We ran DD-RSH-CAM on In$_\text{i}$ in orthorhombic perovskite PrInO$_{3}$ (remark: 4f levels left out) and found that its (3+/+) defect level above the top of the valence band is 3.50 eV and its (3+/+) defect level below the bottom of the conduction band is 1.75 eV.
We ran r²SCAN with HSE06 band edges on V$_\text{Cu}$ in tetragonal Bi1 Cu2 La1 O2 S2 in #99 and found that its (0/-) defect level above the top of the valence band is 0.02 eV and its (0/-) defect level below the bottom of the conduction band is 1.40 eV.
We ran r²SCAN+rVV10 with HSE06 band edges on Li on Cd's site in Cs2CdSn3Se8 in P212121 (remark: further charges may be stable) and found that its (0/-) defect level above the top of the valence band is 0.82 eV and its (0/-) defect level below the bottom of the conduction band is 1.20 eV.
When V$_\text{Cl}$ in tetragonal Cl1 Nd1 O1 in #129 is calculated with r²SCAN with HSE06 band edges (remark: further charges may be stable; 4f levels left out), the (+/0) defect level above the top of the valence band is 4.67 eV, the (+/0) defect level below the bottom of the conduction band is 1.39 eV, the (0/-) defect level above the top of the valence band is 5.31 eV and the (0/-) defect level below the bottom of the conduction band is 0.75 eV.
We ran HSE06 on Ta on Si's site in Sr3Ta6Si4O26 in P-62m (remark: further charges may be stable) and found that its (+/0) defect level above the top of the valence band is 4.71 eV and its (+/0) defect level below the bottom of the conduction band is 0.00 eV.
When Mn$_\text{Sn}$ in orthorhombic O16 Sn7 Ti1 in #71 (direct coordinates 0.5 0.5 0, Wyckoff symbol 2c) is calculated with r²SCAN with HSE06 band edges, the (0/-) defect level above the top of the valence band is 3.04 eV and the (0/-) defect level below the bottom of the conduction band is 0.34 eV.
We ran PBE0 on Y on Hf's site next to interstitial F in monoclinic HfO2 in P21/c (remark: the host may rearrange around Y_Hf–F_i(-1); Y_Hf–F_i can rearrange into a lower defect) and found that its (-/2-) defect level above the top of the valence band is 2.00 eV.
When V$_\text{O}$ in cubic antiperovskite K$_{3}$OI is calculated with r²SCAN+rVV10 with HSE06 band edges (remark: further charges may be stable), the (2+/+) defect level above the top of the valence band is 0.60 eV, the (2+/+) defect level below the bottom of the conduction band is 1.78 eV, the (+/0) defect level above the top of the valence band is 2.10 eV and the (+/0) defect level below the bottom of the conduction band is 0.27 eV.
We ran DD-RSH-CAM on C$_\text{O}$ in monoclinic Ge1 O6 Se2 in #14 (reduced coordinates (0.28, 0.16, 0.98), position 4e) and found that its (4+/3+) defect level above the top of the valence band is 1.17 eV, its (4+/3+) defect level below the bottom of the conduction band is 6.64 eV, its (-/2-) defect level above the top of the valence band is 5.36 eV and its (-/2-) defect level below the bottom of the conduction band is 2.45 eV.
We ran DD-RSH-CAM on F$_\text{O}$ in alpha-MgSO$_{4}$ (at (0, 0.25, 0.06), Wyckoff 8f) and found that its (+/-) defect level above the top of the valence band is 5.80 eV and its (+/-) defect level below the bottom of the conduction band is 4.90 eV.
When the F$_\text{O}$-V$_\text{Sn}$ complex in rutile SnO$_{2}$ in #136 is calculated with HSE06 (remark: the host may rearrange around F_O–v_Sn(+1); the host may rearrange around F_O–v_Sn(0); F_O–v_Sn can rearrange into a lower defect), the (+/0) defect level above the top of the valence band is 1.54 eV and the (+/0) defect level below the bottom of the conduction band is 1.30 eV.
When O vacancy in SrZrO3 in Pnma (site 4c at 0.48 0.25 0.57) is calculated with HSE06 (remark: further charges may be stable), the (2+/+) defect level above the top of the valence band is 3.60 eV, the (2+/+) defect level below the bottom of the conduction band is 1.71 eV, the (+/0) defect level above the top of the valence band is 4.50 eV and the (+/0) defect level below the bottom of the conduction band is 0.81 eV.
When Ba$_\text{i}$ in orthorhombic Ag1 Ba1 O9 P3 in #19 is calculated with HSE06 (remark: further charges may be stable), the (2+/+) defect level above the top of the valence band is 3.33 eV, the (2+/+) defect level below the bottom of the conduction band is 1.80 eV, the (+/0) defect level above the top of the valence band is 3.73 eV and the (+/0) defect level below the bottom of the conduction band is 1.40 eV.
We ran HSE06 on W$_\text{Sb}$ in cubic Ba4 Na1 O12 Sb3 in #229 (remark: further charges may be stable) and found that its (+/0) defect level above the top of the valence band is 3.21 eV and its (+/0) defect level below the bottom of the conduction band is 0.37 eV.
When Ge on Si's site next to S on O's site in α-quartz SiO2 in P3221 is calculated with PBE0 (remark: Ge_Si–S_O(+3) may not be converged; the host may rearrange around Ge_Si–S_O(+3)), the (3+/+) defect level above the top of the valence band is 0.86 eV.
When interstitial H in BaSrO2 in R-3m is calculated with HSE06, the (+/-) defect level above the top of the valence band is 3.21 eV and the (+/-) defect level below the bottom of the conduction band is 0.79 eV.
We ran PBE0 on the C$_\text{O}$-W$_\text{In}$ complex in bixbyite In$_{2}$O$_{3}$ (remark: the host may rearrange around C_O–W_In(+8); C_O–W_In(+8) may not be converged; C_O–W_In(+7) has rearranged away from the named sites; the host may rearrange around C_O–W_In(+7); C_O–W_In(+7) may not be converged; a level of C_O–W_In may be missing) and found that its (8+/7+) defect level above the top of the valence band is 0.67 eV.
When Se$_\text{i}$ in tetragonal Ag1 Cu2 Se4 Ta1 in #111 is calculated with HSE06, the (+/0) defect level above the top of the valence band is 0.15 eV and the (+/0) defect level below the bottom of the conduction band is 2.16 eV.
When F$_\text{O}$ in orthorhombic Al1 O4 Si1 Tl1 in #62 (direct coordinates 0.01 0.25 0.56, Wyckoff symbol 4c) is calculated with HSE06, the (+/0) defect level above the top of the valence band is 4.78 eV and the (+/0) defect level below the bottom of the conduction band is 0.04 eV.
When Si$_\text{V}$ in monoclinic F2 Na1 O2 V1 in #4 is calculated with r²SCAN with HSE06 band edges, the (0/-) defect level above the top of the valence band is 2.73 eV and the (0/-) defect level below the bottom of the conduction band is 1.13 eV.
We ran HSE06 on V$_\text{S}$ in orthorhombic S4 Y2 Zn1 in #62 (Wyckoff position 8d at (0.17, 0.52, 0.25)) (remark: further charges may be stable) and found that its (2+/0) defect level above the top of the valence band is 2.10 eV and its (2+/0) defect level below the bottom of the conduction band is 1.28 eV.
When interstitial H in MgAgSb in I-4c2 is calculated with DD-RSH-CAM, the (+/0) defect level above the top of the valence band is 0.15 eV and the (+/0) defect level below the bottom of the conduction band is 0.00 eV.
When N$_\text{S}$ in orthorhombic As1 S1 in #60 (Wyckoff position 8d at (0.11, 0.39, 0.54)) is calculated with r²SCAN+rVV10 with HSE06 band edges, the (0/-) defect level above the top of the valence band is 0.06 eV and the (0/-) defect level below the bottom of the conduction band is 1.15 eV.
When Ga$_\text{Si}$ in open-framework Si (Si24) (at (0, 0.43, 0.16), Wyckoff 8f) is calculated with r²SCAN with HSE06 band edges, the (0/-) defect level above the top of the valence band is 0.03 eV and the (0/-) defect level below the bottom of the conduction band is 1.00 eV. Experiment gives Si (Fd-3m) a defect level above the valence band of 71 meV (for Ga, acceptor, ground state) and a defect level above the valence band of 0.0723 eV (for Ga, acceptor, optical ionization energy).